Computed values

Compound & Space group & Theory & Remark & Enthalpy of formation [eV atom⁻¹] \\
\hline
tetragonal RuCuGa2 & P4/mmm & PBEsol & - & -0.21 \\
orthorhombic Hf3TiSn2 & Fmm2 & OFR2 & - & -0.26 \\
tetragonal TiHfAu & P4/nmm & SCAN & - & -0.37 \\
orthorhombic Cd2Zn2STeSe2 & Amm2 & r²SCAN & - & -0.72 \\
monoclinic Te3SeO8 & Pm & PBEsol & doubtful: it includes the strain energy of another functional's geometry & -0.79 \\
InGa4Sb3Te3 & Pmm2 & optB88-vdW & doubtful: it includes the strain energy of another functional's geometry & -0.18 \\
hexagonal TiNiSi & P-62m & PBEsol & - & -0.88 \\
trigonal In3Al3P5Sb & P3m1 & r²SCAN & - & -0.43 \\
CoIn & Pm-3m & MACE-MPA-0 (machine-learned potential) & - & 0.12 \\
In4AlSb2P3 & Cm & PET-OMAD-S (machine-learned potential) & - & -0.17 \\
monoclinic Ta2Ru2RhCo3 & C2/m & r²SCAN & - & -0.16 \\
rhombohedral MnHfBr6 & R-3 & PET-OMat-S (machine-learned potential) & - & -1.28 \\